First-principles data

At the DFT-PBEsol level, a neutral tin-site vacancy in ordered Sn$_{0.125}$Ge$_{0.875}$ (space group P3m1, no. 156) (32-atom cell, Sn-rich) (remark: doubtful) shows a defect formation energy of 1.7 eV.

At the DFT-PBE level, YLuAl2O6 (space group R32, No. 155) (remark: doubtful: it includes the strain energy of another functional's geometry) shows an energy of formation of -3.3 eV/atom.